First-principles data

At the r²SCAN+rVV10 level, the band of the skeletal bend at Hf bonded to F and six O (mixed with the skeletal bend at W bonded to five F and two O; the 2nd highest in wavenumber of 4 such; one mode per cell) at the reacting site after the step O-H* + WF6 → O-WF5* + HF on hydroxylated monoclinic HfO2(-111), with 2.3 terminal OH and 2.3 bridging OH per nm² (1.3 nm² cell) (remark: the product may have lower forms) shows a fraction of the band's vibrational character from the assigned motion of 48 %.
At the r²SCAN+rVV10 level, the band of the bend of OH bonded to Si (mixed with the motion of the slab's own bonds; Si-O stretch of OH bonded to Si; one mode per cell) on SiO2 (amorphous, surface OSiMe3: 2.1 nm⁻², surface OH: 2.1 nm⁻²) (1.5 nm² surface cell) (remark: one small patch, and a learned potential made the glass) shows a fraction of the band's vibrational character from the assigned motion of 57 %.
At the r²SCAN+rVV10 level, the band of the twist of NH2 bonded to Hf and Si (mixed with the rock of NH2 bonded to Hf and Si; the lower in wavenumber of 2 such; one mode per cell) at the reacting site after the step N-HfCl3* + NH3 → N-HfCl2(NH2)* + HCl (earlier: HfCl4 binds at N-H and loses Cl as HCl) on β-Si3N4(0001) with 6.0 NH2 and 6.0 NH per nm² (1.5 nm² cell) (remark: the product may have lower forms) shows a fraction of the band's vibrational character from the assigned motion of 74 %.
At the r²SCAN+rVV10 level, the band of the rock of SiH3 bonded to Si (2 modes per cell) at the reacting site after the step Si2H6(g) → Si2H5* + H* (at two bonded surface atoms (bare Ge and bare Ge)) on Si(110) surface with all other sites capped by H (1.3 nm² surface cell) (remark: the product may have lower forms) shows a fraction of the band's vibrational character from the assigned motion of 68 %.
At the r²SCAN+rVV10 level, the band of the bend of OH bonded to two Al (the 4th highest in wavenumber of 4 such; 4 modes per cell) at the reacting site before the step O-H* + O-MoF5* → (O)2MoF4* + HF (earlier: MoF6 binds at O-H and loses F as HF) on surface-hydroxylated α-Al2O3(0001) with bridge-bonded OH at an areal density of 15.3 nm⁻² (1.4 nm² surface cell) (remark: less sure, as it couples to atoms that were held) shows a fraction of the band's vibrational character from the assigned motion of 64 %.
At the r²SCAN+rVV10 level, the band of the rock of CH3 bonded to C (mixed with the C-C stretch of CH3 bonded to C; the lower in wavenumber of 2 such; one mode per cell) at the reacting site after the step EtSH → SEt* + H* (EtSH dissociates at a bond to H) on bare Mo(110) (1.1 nm² cell) (remark: the product may have lower forms) shows a fraction of the band's vibrational character from the assigned motion of 56 %.
According to r²SCAN+rVV10, the band of the skeletal bend at N bonded to two C and two Ru (mixed with the antisymmetric Ru-N stretch of N bonded to two C and two Ru; one mode per cell) at the reacting site after the step Hf(NMe2)4 → Hf(NMe2)3* + NMe2* on adsorbate-free Ru(0001) (1.0 nm² surface cell) (remark: the product may have lower forms) has a fraction of the band's vibrational character from the assigned motion of 40 %.
According to r²SCAN+rVV10, the band of the Al-N stretch of NH2 bonded to Al and Hf (one mode per cell) at the reacting site after the step N-H* + HfCl4 → N-HfCl3* + HCl on NH2/H-terminated AlN(10-10) (one NH2 on each surface Al, one H on each surface N) (0.9 nm² surface cell) (remark: noisy force constants; the product may have lower forms; less sure, as it couples to atoms that were held) has a fraction of the band's vibrational character from the assigned motion of 48 %.